Simulation summary

We ran MACE-MPA-0 (machine-learned potential) on the point defect Pt_Y[0] (next to 5 Ga and 2 Pt) in Y4PtGa3 (space group Cm, #8) (32-atom cell, μ_i = μ_i(pure element)) and found that its formation energy is 0.63 eV. When the point defect V_La[0] in LaRh2GaGe (space group I4mm, #107) (25-atom cell, μ_i = μ_i(pure element)) is calculated with PET-OMat-S (machine-learned potential), the formation energy is 3.64 eV. When a neutral Cu vacancy (site 1 of 6) in Ag2Cu3In (space group P3m1) (48-atom cell, from the pure elements) is calculated with PET-MAD-S 1.6 (machine-learned potential), the formation energy is 0.68 eV. When the point defect Cu_i[0] in InGa6Sb7 (space group R3m, #160) (42-atom cell, μ_i = μ_i(pure element)) is calculated with r2SCAN meta-GGA (remark: doubtful), the formation energy is 1.52 eV. We ran r2SCAN meta-GGA on the point defect V_Si[0] (site 7 of 10) in SnSi10C (space group Pm, #6) (48-atom cell, μ_i = μ_i(pure element)) and found that its formation energy is 3.73 eV. When the point defect V_In[0] in Ti2InGa (space group P4/mmm, #123) (32-atom cell, μ_i = μ_i(pure element)) is calculated with DFT (PBEsol), the formation energy is 2.07 eV. When a neutral Al-on-W antisite in WMoCuAl5 (space group P4/mmm) (32-atom cell, from the pure elements) is calculated with r2SCAN meta-GGA, the formation energy is 1.71 eV. When the point defect B_i[0] in Ir7In (space group Fm-3m, #225) (32-site supercell, μ_Ir at the Ir-rich limit) is calculated with vdW-DF3-opt2 (remark: doubtful: it includes the strain energy of another functional's geometry), the formation energy is 1.07 eV. When the point defect O_i[0] in InAl2BP4 (space group R3m, #160) (32-atom cell, μ_i = μ_i(pure element)) is calculated with DFT-LDA (remark: doubtful: it includes the strain energy of another functional's geometry), the formation energy is -4.14 eV. We ran HSE06 hybrid DFT on a neutral Pb vacancy (next to 3 S and 3 Se) in Pb4S2SeTe (space group P-1) (32-atom cell, from the pure elements) (remark: doubtful: it includes the strain energy of another functional's geometry) and found that its formation energy is 2.60 eV. We ran DFT (PBEsol) on the point defect C_i[0] in Zr3Ta4C7 (space group P1, #1) (42-atom cell, μ_i = μ_i(pure element)) and found that its formation energy is 3.66 eV. We ran PET-OMat-S (machine-learned potential) on the point defect V_Y[0] (11-fold site) in Y6GaBi2 (space group P-62m, #189) (27-atom cell, μ_i = μ_i(pure element)) and found that its formation energy is 1.63 eV. We ran HSE06 hybrid DFT on a neutral Zr vacancy in Mg3Hf3Zr (space group P63/m) (28-atom cell, from the pure elements) (remark: doubtful: it includes the strain energy of another functional's geometry) and found that its formation energy is 2.80 eV. We ran DFT (PBEsol) on the point defect Sb_i[0] in In4PAs2Sb (space group P-4m2, #115) (32-atom cell, μ_i = μ_i(pure element)) (remark: doubtful) and found that its formation energy is 2.44 eV. When the point defect V_P[0] (next to 3 Al and 1 In) in InAlPAs (space group P1, #1) (32-atom cell, μ_i = μ_i(pure element)) is calculated with DFT-LDA (remark: doubtful: it includes the strain energy of another functional's geometry), the formation energy is 3.84 eV. When the point defect Si_Pt[0] (next to 4 Si) in Sc3Pt7Si4 (space group P-1, #2) (28-atom cell, μ_i = μ_i(pure element)) is calculated with PET-OMat-S (machine-learned potential), the formation energy is 2.16 eV.